Formula & Case & Theory & Remark & Mean length of the stretching bonds [Å] \\
\hline
amorphous SiO$_2$ with a surface OH density of 4.1 nm⁻² & band of the O-H stretch of hydrogen-bonded OH bonded to Si (one mode per cell) at the reacting site after the step O-H* + O-HfI3* → (O)2HfI2* + HI (earlier: HfI4 binds at O-H and loses I as HI), 1.5 nm² cell & GGA-PBEsol & one small patch, and a learned potential made the glass; the product may have lower forms & 0.989 \\
($\bar{1}$11)-oriented monoclinic HfO$_2$ with a bare surface & band of the Mo-O stretch of O bonded to Hf and Mo (one mode per cell) at the reacting site after the step MoCl5 → MoCl4* + Cl*, 1.3 nm² cell & rev-vdW-DF2 & the product may have lower forms & 1.764 \\
saturated AlN(10$\bar{1}$0) with one Al–NH$_2$ bond per topmost Al and one N–H bond per topmost N & band of the antisymmetric N-H stretch of weakly hydrogen-bonded NH2 bonded to Al (2 modes per cell) at the reacting site before the step N-H* + N-Hf(NH2)3* → (N)2Hf(NH2)2* + NH3 (earlier: HfCl4 binds at N-H and loses Cl as HCl, then NH3 replaces the grafted group's Cl with NH2, releasing HCl (three times)), 0.9 nm² cell & GGA-PBEsol & another conformer than in r2SCAN+rVV10 & 1.024 \\
saturated GaAs(110) with one Ga–OH bond per topmost Ga and one As–H bond per topmost As & band of the antisymmetric C-H stretch of CH3 bonded to Si (6 modes per cell) at the reacting site after the step O-H* + SiMe3(NMe2) → O-SiMe3* + HNMe2, 1.4 nm² cell & rev-vdW-DF2 & the product may have lower forms & 1.104 \\